Simulation summary

Crystal  Symmetry  Case  Functional  Remark  Seebeck coefficient at 600 K (doping 1e+18 per cm³) [μV/K]  Seebeck coefficient at 600 K (doping 1e+19 per cm³) [μV/K]  Seebeck coefficient at 600 K (doping 1e+20 per cm³) [μV/K]  Seebeck coefficient at 600 K (doping 1e+21 per cm³) [μV/K]
Sr2GeTe2S2  P21/m  electrons  r2SCAN + spin-orbit coupling  The undoped crystal's own electrons and holes change the coefficient by 10 μV/K or more up to 10¹⁹ per cm³ at 900 K, and the second set's often at heavier doping and lower temperature too. Those values hang on the gap, and on giving electrons and holes the same relaxation time. r2SCAN usually makes a gap too narrow. HSE06 gives these bands a gap of 0.99 eV  -506  -317  -141  -63
InGeO3  C2/c  holes in the valence band  HSE06 + spin-orbit coupling  -  729  531  335  152
TlBSe3  Cc  holes in the valence band  HSE06 + spin-orbit coupling  -  618  420  228  73
lead potassium sulfate (K2Pb(SO4)2)  R-3m  electron carriers  r2SCAN + spin-orbit coupling  -  -779  -581  -382  -184